{"formula": "In3Al3P4As2", "sg": "P3m1, #156", "xc": "MS0", "hole effective mass m_h* harmonically averaged over directions [m_e]": 0.276}
{"formula": "indium gallium sulfide (In3GaS4)", "sg": "Cm, #8", "case": "-1% isotropic strain within the (100) plane", "xc": "r²SCAN+D3(BJ)", "hole effective mass m_h* harmonically averaged over directions [m_e]": 0.388, "E(ε) − E(0) [meV atom⁻¹]": 1.835, "mean in-plane stress σ_∥ (positive = tensile) [GPa]": -1.130}
{"formula": "silver lanthanum gallium oxide (Ag3LaGa2O6)", "sg": "C2/m, #12", "case": "uniaxial strain ε = +2% along [100]", "xc": "MGGAC", "hole effective mass m_h* harmonically averaged over directions [m_e]": 1.342}
{"formula": "Al4As3Sb", "sg": "R3m", "case": "-2% uniaxial strain along [0001]", "xc": "LAK", "hole effective mass m_h* harmonically averaged over directions [m_e]": 0.286, "E(ε) − E(0) [meV atom⁻¹]": 4.208, "axial stress under uniaxial loading (tensile positive) [GPa]": -2.667}
{"formula": "beryllium mercury sulfide (BeHg3S4)", "sg": "P-43m, #215", "case": "+2.4% isotropic strain within the (001) plane", "xc": "PBEsol", "hole effective mass m_h* harmonically averaged over directions [m_e]": 0.881, "E(ε) − E(0) [meV atom⁻¹]": 4.641, "mean in-plane stress σ_∥ (positive = tensile) [GPa]": 1.450}
{"formula": "Mg3Zn3Se5Te", "sg": "P3m1, #156", "xc": "BLYP", "hole effective mass m_h* harmonically averaged over directions [m_e]": 0.326}
{"formula": "lead cadmium selenide (PbCdSe2)", "sg": "P6_3mc, #186", "case": "uniaxial strain ε = -4.5% along [11-20]", "xc": "GLLB-SC", "hole effective mass m_h* harmonically averaged over directions [m_e]": 0.375}
{"formula": "C6H18Cl4P2Si", "sg": "P2_1/c, #14", "case": "at 1 GPa", "xc": "r²SCAN+D3(BJ)", "remark": "doubtful", "hole effective mass m_h* harmonically averaged over directions [m_e]": 2.591}